DFT (PBEsol) run on (110) tetragonal NbRu2Fe surface [P4/mmm], 6.6 Å thick finished: density of states within about 0.2 eV of the Fermi level = 1.033 states/eV per atom, spin polarisation near the Fermi level = -0.34 %, largest spin moment on one atom = 2.955 μB
hybrid DFT (HSE06) run on VMo2, film, in (010) orientation,, ~11 Å thick ({110} of the parent cubic lattice), outermost V replaced by Nb finished: density of states within about 0.2 eV of the Fermi level = 0.557 states/eV per atom
DFT (r2SCAN) run on tetragonal KRh2As2 [I4/mmm] finished: density of states within about 0.2 eV of the Fermi level = 0.307 states/eV per atom
hybrid DFT (HSE06) run on Ru4NiAl5 [P4/mmm], (110) surface, 8.4 Å film finished: density of states within about 0.2 eV of the Fermi level = 0.451 states/eV per atom
hybrid DFT (HSE06) run on (110) FeB-type ZrSi surface, 5.0 Å thick finished: density of states within about 0.2 eV of the Fermi level = 0.286 states/eV per atom
r2SCAN+D3(BJ)-ATM run on monoclinic Ca2Pd2In3 [C2/m] finished: density of states within about 0.2 eV of the Fermi level = 0.399 states/eV per atom
HSE12s run on Rh5Pd [P4/mmm], (101) surface, 10.4 Å film finished: density of states within about 0.2 eV of the Fermi level = 0.874 states/eV per atom
hybrid DFT (HSE06) run on Zr4PtCu, film, in (100) orientation,, around 10 angstroms thick, outermost zirconium swapped out for hafnium finished: density of states within about 0.2 eV of the Fermi level = 0.769 states/eV per atom
DFT (LDA) run on (001) monoclinic Cu2ZrTe3 surface [C2/m], 7.1 Å thick finished: density of states within about 0.2 eV of the Fermi level = 0.124 states/eV per atom
r2SCAN+D3(BJ) run on Pd5SnTe2 [I4/mmm], sheet, 2 layers finished: density of states within about 0.2 eV of the Fermi level = 0.386 states/eV per atom
hybrid DFT (HSE06) run on (11-20) rhombohedral BaPdAgZn surface [R3m], 6.7 Å thick finished: density of states within about 0.2 eV of the Fermi level = 0.315 states/eV per atom
vdW-DF-C09 run on LaYIrGa, film, in (010) orientation,, ~10 Å thick, indexed on the ordered crystal's axes, outermost Ga replaced by In finished: density of states within about 0.2 eV of the Fermi level = 0.806 states/eV per atom
DFT (PBEsol) run on (010) orthorhombic Sc3FeC4 surface [Immm], 4.3 Å thick finished: density of states within about 0.2 eV of the Fermi level = 0.538 states/eV per atom, largest spin moment on one atom = 0.000 μB
HSE12s run on MnFe2Ni [P3m1], (11-20) surface, 4.9 Å film finished: density of states within about 0.2 eV of the Fermi level = 0.259 states/eV per atom, spin polarisation near the Fermi level = 15.79 %, largest spin moment on one atom = 4.498 μB
DFT (r2SCAN) run on tetragonal CaY2O2 [I4/mmm] finished: density of states within about 0.2 eV of the Fermi level = 0.520 states/eV per atom
DFT (PBEsol) run on (11-20) trigonal Sc3HfC2Sb2 surface [P3m1], 5.1 Å thick finished: density of states within about 0.2 eV of the Fermi level = 0.575 states/eV per atom
DFT (LDA) run on SrCo2Ga2, film, in (100) orientation,, ~10 Å thick finished: density of states within about 0.2 eV of the Fermi level = 0.759 states/eV per atom, spin polarisation near the Fermi level = -30.87 %, largest spin moment on one atom = 0.964 μB
DFT (PBEsol) run on (11-20) hexagonal CoNi2InSb surface [P-6m2], 6.2 Å thick finished: density of states within about 0.2 eV of the Fermi level = 0.884 states/eV per atom
DFT (PBEsol) run on (100) tetragonal WRuNi2 surface [I-4m2], 3.7 Å thick finished: density of states within about 0.2 eV of the Fermi level = 1.342 states/eV per atom
DFT (r2SCAN) run on (101) tetragonal CaY4Pt5 surface [P4/mmm], 6.8 Å thick finished: density of states within about 0.2 eV of the Fermi level = 0.495 states/eV per atom
hybrid DFT (HSE06) run on (0001) rhombohedral Nb3W surface [R-3m], 5.6 Å thick (remark: doubtful) finished: density of states within about 0.2 eV of the Fermi level = 0.727 states/eV per atom
rev-vdW-DF2 run on trigonal H2CoO2 [P-3m1], atomically thin sheet, 2-layer-thick film finished: density of states within about 0.2 eV of the Fermi level = 0.884 states/eV per atom, spin polarisation near the Fermi level = -99.85 %, largest spin moment on one atom = 2.608 μB
hybrid DFT (HSE06) run on (110) tetragonal Ti4AgAl5 surface [P4/mmm], 8.0 Å thick finished: density of states within about 0.2 eV of the Fermi level = 0.591 states/eV per atom
r2SCAN+SOC run on (110) monoclinic Ba2Ca3Ag2 surface [C2/m], 8.4 Å thick finished: density of states within about 0.2 eV of the Fermi level = 0.964 states/eV per atom